DFT results

Crystal & Symmetry & Functional & Result \\
\hline
AgInSn & P2/m & PET-MAD-S 1.6 (machine-learned potential) & wavenumber of the lowest-lying optical phonon at the Brillouin zone centre (negative if imaginary) 26.24 cm-1 \\
HfVS$_{2}$Te$_{2}$ & P$\bar{3}$m1 & LDA & magnetic moment per atom 0.21 μB per atom \\